Simulation summary

HSE06@PBE run on wurtzite SiGe, (101̄0) surface, hydrogen-terminated film, 10.1 Å thick (remark: doubtful: differences from other cells or methods may come from unequal k-meshes, smearings or other settings) finished: theoretical lowest direct bandgap = 1.469 eV